Simulation summary

1. Zr₅Sn₃P (space group P6₃/mcm): r2SCAN mean Bader charge (Zr) 1.25 e, mean Bader charge (Sn) -1.55 e, mean Bader charge (P) -1.62 e
2. SrPdAgGe₂ (space group I4̄m2): r2SCAN plasma frequency 5.33 eV, rms Fermi velocity 7.13 ×10⁵ m/s, resistivity times mean free path 13.2 ×10⁻¹⁶ Ω m², lowest plasma frequency 4.80 eV, highest plasma frequency 6.25 eV, resistivity times mean free path along best axis 10.5 ×10⁻¹⁶ Ω m²
3. Mg₂B₂O₅ (space group P1): r2SCAN electron density of states mass 0.49 m_e, effective density of conduction states at 300 K 8.6e+18 per cm³, distance to the next conduction band 1.83 eV, hole mass 3.2 m_e, hole density of states mass 4.7 m_e, effective density of valence states at 300 K 2.5e+20 per cm³
4. CsYSeS (space group P6₃mc): r2SCAN+rVV10 mean Bader charge (Cs) 0.77 e, mean Bader charge (Y) 2.01 e, mean Bader charge (Se) -1.36 e, mean Bader charge (S) -1.42 e
5. InCmBr6 (space group C2): r2SCAN+rVV10 site moments (Cm) 6.74 μB
6. Ti₅MoIr₄ (space group P4/mmm): r2SCAN mean Bader basin volume (Ti) 9.1 Å³, mean Bader basin volume (Mo) 19.5 Å³, mean Bader basin volume (Ir) 21.3 Å³
7. Rb2TlCuF6 (space group Fm-3m): r2SCAN states at Fermi level with spin-orbit coupling 0.04 per eV per atom
8. BaNiCr2O8 (space group R-3): r2SCAN+U shifted to the HSE06 gap refractive index at long wavelengths 2.18, electronic permittivity 4.75, refractive index at 589 nm 2.28, birefringence at long wavelengths 0.071, birefringence at 589 nm 0.084, Abbe number 16